Calculated properties

| compound | space group | case | functional | remark | work function [eV] | measured |
|---|---|---|---|---|---|---|
| ZnAgLi6 | R-3m, #166 | (10-10)-oriented surface, 3.9 Å film | PBEsol | - | 2.66 | - |
| dhcp Al | - | (0001)-oriented surface, 7.1 Å film | SCAN | doubtful | 3.75 | Al (fcc, Fm-3m): work function = 4.2 eV (photoelectric) |
| Ge3C | P3m1, #156 | (11-20)-oriented surface, 9.0 Å film | PBEsol | - | 4.44 | - |
| Mo | - | thin film exposing the (110) face, about 9 Å thick, with W for the outermost Mo | r2SCAN | - | 4.91 | - |